DFT results

platinum cadmium antimonide PtCdSb3 [No. 107]; PBE+D3(BJ); density of states within about 0.2 eV of the Fermi level: 0.502 states/eV per atom
intermetallic AgAl [No. 166], neutral Ag_Al center, 32-atom host supercell; PBE; density of states within about 0.4 eV of the Fermi level: 0.334 states/eV per atom